{"compound": "HfZr₂TiSe₈", "space_group": "Amm2", "method": "PBE", "V/N [Å^3/atom]": 29.6}